Calculated properties

amorphous phase of Na2Si2O5, reaction Na-O + H2O → Na-OH + H-O of one molecule with one Na-O bond, at one 2.48 Å bond picked for a low transition state, with the attacked Na bonded to 4 O, and the leaving O to 1 Si and 3 Na at angles of 96°, 120° and 121° to the bond, with the molecule beside it, before it reacts | r2SCAN+rVV10 (remark: a learned potential made the glass; other bonds change too) | atoms-in-molecules (AIM) charge on the Na undergoing attack 0.89 e | partial charge (Bader) on the leaving O -1.60 e | QTAIM charge of the molecule's O atom -1.38 e | net Bader charge on the transferring H 0.66 e